Calculated properties

H interstitial near the amorphous ZrO2/amorphous Al2O3 interface, host a-ZrO2, depth from interface 2: 1.9 Å, bonded neighbors: 1 O at q = +1, 2 Zr at q = -1 / HISS (remark: one site in one model; a metastable level in HSE06; the glass itself may hold the carrier; the H stays a proton, with its electrons on the stack's own atoms; the same calculation in HSE06 missed its lab check) / (+1/0) charge transition level above the VBM of amorphous ZrO2: 5.01 eV